{"formula": "the gas-phase reaction HfCl4 + NH3 → HfCl3(NH2) + HCl", "xc": "PBE0-D3(BJ)", "magnitude of the transition state's imaginary frequency [cm-1]": 95, "N-H distance in the transition state (breaking bond) [Å]": 1.686, "Hf-Cl distance in the transition state (breaking bond) [Å]": 3.184, "Cl-H distance in the transition state (forming bond) [Å]": 1.357, "Hf-N distance in the transition state (forming bond) [Å]": 2.049}
{"formula": "gas-phase reaction GeH3(NiPr2) → GeH3(NHiPr) + propene", "xc": "PBE0-D3(BJ)", "magnitude of the transition state's imaginary frequency [cm-1]": 1020, "C-H distance in the transition state (breaking bond) [Å]": 1.707, "N-C distance in the transition state (breaking bond) [Å]": 1.607, "N-H distance in the transition state (forming bond) [Å]": 1.138}
{"formula": "gas-phase reaction TaCl4(NiPr2) → TaHCl4 + iPrN=CMe2", "xc": "PBE0-D3(BJ)", "magnitude of the transition state's imaginary frequency [cm-1]": 274, "C-H distance in the transition state (breaking bond) [Å]": 1.960, "Ta-N distance in the transition state (breaking bond) [Å]": 2.178, "Ta-H distance in the transition state (forming bond) [Å]": 1.799}
{"formula": "the gas-phase reaction GaEt → GaH + C2H4", "xc": "PBE0-D3(BJ)", "magnitude of the transition state's imaginary frequency [cm-1]": 510, "C-H distance in the transition state (breaking bond) [Å]": 1.880, "Ga-C distance in the transition state (breaking bond) [Å]": 2.260, "Ga-H distance in the transition state (forming bond) [Å]": 1.699}
{"formula": "gas-phase reaction HfCp2Me2 + NH3 → HfCp2Me(NH2) + CH4", "xc": "PBE0-D3(BJ)", "magnitude of the transition state's imaginary frequency [cm-1]": 1399, "N-H distance in the transition state (breaking bond) [Å]": 1.283, "Hf-C distance in the transition state (breaking bond) [Å]": 2.736, "C-H distance in the transition state (forming bond) [Å]": 1.404, "Hf-N distance in the transition state (forming bond) [Å]": 2.255}
{"formula": "gas-phase reaction PH2(OiPr) → PH3 + Me2CO", "xc": "PBE0-D3(BJ)", "magnitude of the transition state's imaginary frequency [cm-1]": 1041, "C-H distance in the transition state (breaking bond) [Å]": 1.351, "P-O distance in the transition state (breaking bond) [Å]": 1.992, "P-H distance in the transition state (forming bond) [Å]": 1.583}
{"formula": "gas-phase reaction ZnMe(iBu) → ZnHMe + Me2C=CH2", "xc": "PBE0-D3(BJ)", "magnitude of the transition state's imaginary frequency [cm-1]": 726, "C-H distance in the transition state (breaking bond) [Å]": 1.676, "Zn-C distance in the transition state (breaking bond) [Å]": 2.087, "Zn-H distance in the transition state (forming bond) [Å]": 1.664}
{"formula": "gas-phase reaction MoCpEt(CO)3 → MoCpH(CO)3 + C2H4", "xc": "PBE0-D3(BJ)", "magnitude of the transition state's imaginary frequency [cm-1]": 536, "C-H distance in the transition state (breaking bond) [Å]": 1.777, "Mo-C distance in the transition state (breaking bond) [Å]": 2.267, "Mo-H distance in the transition state (forming bond) [Å]": 1.720}